product adduct of the vapor-phase abstraction step TiCl$_{4}$ + GeH$_{3}$ → TiCl$_{3}$ + GeH$_{3}$Cl, doublet by ωB97X-D3(BJ) -> titanium–chlorine distance for the bond that the reaction cleaves 2.46 angstrom, Ti-Cl Mayer bond order (bond broken by the reaction) 0.47, separation of the germanium and chlorine atoms between which the reaction forms a bond 2.23 angstrom, Ge-Cl MBO (bond formed on reaction) 0.76
gas-phase TS for protolytic formation of Ti(CH$_{3}$O)$_{4}$ from Ti(CH$_{3}$O)$_{3}$Cl and CH$_{3}$OH with release of HCl, singlet path by ωB97X-D3(BJ) -> distance between the Ti and Cl atoms of the bond being broken 3.28 angstrom, Mayer bond order for the Ti-Cl bond being cleaved 0.20, distance between the H and O atoms of the bond being broken 1.23 angstrom, Mayer bond order for the H-O bond being cleaved 0.39, incipient Ti–O bond distance 1.93 angstrom, Mayer bond order of the incipient Ti···O bond 0.64
the transition state of the gas-phase protolysis Ti(CH3)Cl3 + HI → Ti(CH3)Cl2I + HCl, singlet path by ωB97X-D3(BJ) -> distance between the Ti and Cl atoms of the bond being broken 2.42 angstrom, Mayer bond order for the Ti-Cl bond being cleaved 0.72, distance between the H and I atoms of the bond being broken 1.76 angstrom, Mayer bond order for the H-I bond being cleaved 0.63, incipient Ti–I bond distance 2.84 angstrom, Mayer bond order of the incipient Ti···I bond 0.61
metathesis reaction TiHCl$_{3}$ + BH$_{3}$ → TiH$_{2}$Cl$_{2}$ + BH$_{2}$Cl in the gas phase by ωB97X-D3(BJ) -> Ti–Cl interatomic distance for the bond that reacts in the first reactant 2.16 angstrom, Mayer bond order of the reacting Ti-Cl bond in the first reactant 1.17, Hirshfeld partial charge on the Ti atom of the first reactant 0.44 e, reacting B-H bond distance in reactant 2 1.20 angstrom, Mayer's bond order for the reacting boron-hydrogen bond in the second-listed reactant 0.98, q$_{Hirshfeld}$(B) in reactant 2 0.18 e